DD-PBE0 on HSE06 geometries gives Cl on C's site next to P on Si's site in 4H-SiC (P63mc) (4H polytype, charge -1, spin 1/2, on the hexagonal site of C and the quasi-cubic site of Si, about C1 symmetry, nucleus: Si with 4 C at 1.88 to 1.90 Å, 2.67 Å from the atom with the most spin) a local spin population from Voronoi analysis of 0.064 electrons.
PBEsol on HSE06 geometries predicts that the Te_As-O_As complex in zinc-blende GaAs (charge +1, spin 1/2, about C1 symmetry, nucleus: Ga with 4 As at 2.45 Å, 4.05 Å from the atom with the most spin, the higher in isotropic coupling's size of 2 such) (remark: this charge is never the stable one) has a local spin population from Voronoi analysis of 0.022 electrons.
r2SCAN on HSE06 geometries gives C on O's site next to N on O's site in HfO2 (Pca21) (charge 0, spin 1/2, on the O site with 4 Hf at a mean 2.18 Å and the O site with 4 Hf at a mean 2.18 Å, about C1 symmetry, nucleus: Hf with 6 O at 2.07 to 2.22 Å and 1 C at 2.37 Å, 2.37 Å from the atom with the most spin) (remark: the electron may be partly the host's own) a local spin population from Voronoi analysis of 0.060 electrons.
hybrid DFT (HSE06) predicts that the H_i-Zn_Ga complex in 3C-GaP (charge -1, spin 1/2, about Cs symmetry, nucleus: P with 4 Ga at 2.36 to 2.38 Å, 2.38 Å from the atom with the most spin) (remark: this charge is never the stable one) has a local spin population from Voronoi analysis of 0.054 electrons, a s-projected spin magnetization within the atom's PAW sphere of 0.006 electrons, a p contribution to the site's PAW-sphere spin magnetisation of 0.020 electrons and an integrated d spin density inside the atomic PAW sphere of 0.003 electrons.
r2SCAN on HSE06 geometries predicts that the W_Hf-F_O complex in HfZrO4 (Pc) (polar orthorhombic phase, Hf and Zr in alternate (001) planes, charge +1, spin 1, on the O site with 2 Hf and 1 Zr at a mean 2.11 Å, about C1 symmetry, nucleus: F with 1 W at 2.14 Å, 1 Hf at 2.29 Å and 1 Zr at 2.31 Å, part of the defect, 2.14 Å from the atom with the most spin) has a local spin population from Voronoi analysis of 0.056 electrons.
PBEsol on HSE06 geometries predicts that Mn_Hf in zircon-type HfSiO4 (charge +2, spin 5/2, about Cs symmetry, nucleus: Si with 4 O at 1.60 to 1.64 Å, 3.51 Å from the atom with the most spin) has a local spin population from Voronoi analysis of -0.007 electrons.
DD-PBE0 on HSE06 geometries predicts that Zr_C in cubic diamond (C) (charge -1, spin 1/2, about D2d symmetry, nucleus: Zr with 12 C at 1.93 to 2.60 Å, part of the defect and with the most spin) has a local spin population from Voronoi analysis of 0.469 electrons.
r2SCAN on HSE06 geometries gives Zn on Si's site next to interstitial Na in diamond cubic Si (Fd-3m) (charge 0, spin 1/2, about Cs symmetry, nucleus: Si with 4 Si at 2.35 to 2.36 Å, 6.05 Å from the atom with the most spin, mean of 2 alike) (remark: probably depends on the cell's size) a local spin population from Voronoi analysis of 0.024 electrons.
DD-PBE0 on HSE06 geometries predicts that the Zr_La-Si_La complex in hexagonal La2O3 (P-3m1) (charge +1, spin 1/2, about Cs symmetry, nucleus: Si with 4 O at 1.64 to 1.70 Å, 1 Zr at 3.09 Å and 2 La at 3.23 Å, part of the defect, 3.09 Å from the atom with the most spin) (remark: this charge is never the stable one) has a local spin population from Voronoi analysis of 0.008 electrons.
hybrid DFT (HSE06) predicts that Co_Si in zinc-blende SiGe (F-43m) (an ordered alloy, charge -2, spin 3/2, about Td symmetry, nucleus: Ge with 4 Si at 2.39 to 2.41 Å, 6.05 Å from the atom with the most spin, mean of 12 alike) has a local spin population from Voronoi analysis of 0.010 electrons, a s-projected spin magnetization within the atom's PAW sphere of 0.002 electrons and a p contribution to the site's PAW-sphere spin magnetisation of 0.004 electrons.
PBEsol on HSE06 geometries gives the Ti_Al-Be_Al complex in wurtzite AlN (charge -1, spin 1/2, about Cs symmetry, nucleus: Al with 4 N at 1.88 to 1.90 Å, 2.94 Å from the atom with the most spin, mean of 2 alike) a local spin population from Voronoi analysis of 0.008 electrons.
hybrid DFT (HSE06) gives Au_Sn in tetragonal rutile SnO2 (charge -1, spin 1, about D2h symmetry, nucleus: Au with 6 O at 2.13 to 2.16 Å, part of the defect and with the most spin) (remark: the ground state is unsure) a local spin population from Voronoi analysis of 1.018 electrons, a s-projected spin magnetization within the atom's PAW sphere of -0.019 electrons, a p contribution to the site's PAW-sphere spin magnetisation of -0.018 electrons and an integrated d spin density inside the atomic PAW sphere of 1.041 electrons.
r2SCAN on HSE06 geometries predicts that Ag on Al's site in alpha-Al2O3 (R-3c) (charge -1, spin 1/2, about C1 symmetry, nucleus: Ag with 6 O at 2.02 to 2.31 Å, part of the defect and with the most spin) has a local spin population from Voronoi analysis of 0.495 electrons.
DD-PBE0 on HSE06 geometries gives Ga on P's site in zinc-blende InP (F-43m) (charge -1, spin 1/2, about C1 symmetry, nucleus: In with 1 Ga at 2.55 Å and 3 P at 2.57 to 2.62 Å, 2.55 Å from the atom with the most spin) a local spin population from Voronoi analysis of 0.046 electrons.
DD-PBE0 on HSE06 geometries predicts that the Ta_Zr-N_O complex in monoclinic ZrO2 (P21/c) (charge -1, spin 1/2, on the O site with 4 Zr at a mean 2.21 Å, about C1 symmetry, nucleus: Ta with 6 O at 2.06 to 2.26 Å and 1 N at 2.11 Å, part of the defect and with the most spin) has a local spin population from Voronoi analysis of 0.566 electrons.